{"formula": "Ga2AlBN2P2", "sg": "Pm", "xc": "DFT (r2SCAN)", "average Al nearest-neighbor distance [Å]": 1.844, "average B nearest-neighbor distance [Å]": 1.581}
{"formula": "Al2In2Sb3N", "sg": "Cmm2", "xc": "DFT (PBE)", "average Al nearest-neighbor distance [Å]": 1.918}